First-principles data

Crystal & Space group & System & Functional & Remark & Result \\
\hline
indium gallium zinc oxide & P2/m, #10 & sulfur atom occupying an oxygen lattice site (SO), with its cations ordered, on the O site with 3 In + 1 Zn neighbours at a mean 2.12 Å, net spin 0 μB at charge +4 and 1 μB at charge +3 & hybrid DFT (HSE06) & it has rearranged away from the named sites; one charge is never the lowest (negative U); an unsure charge correction; from an extrapolated curve; such values missed their lab check & relaxation energy (charge +3, from the geometry of charge +4) 1.90 eV; Huang Rhys factor (charge +3, from the geometry of charge +4) 85 \\
Si(111), with one CH3 on each top Si atom & - & etch step (*Si)3Si(CH3) + H2O(g) → (*Si)2Si(CH3)(OH) + *SiH (H2O breaking the Si-Si back bond), 1.15 nm² cell & rev-vdW-DF2//r²SCAN+rVV10 & r2SCAN+rVV10 missed its lab check on barriers & activation barrier (from the adsorbed state) 2.65 eV; transition-state energy (relative to the separated reactants) 2.54 eV; reverse barrier 1.74 eV; overall barrier (largest rise from any state to a later one) 2.65 eV \\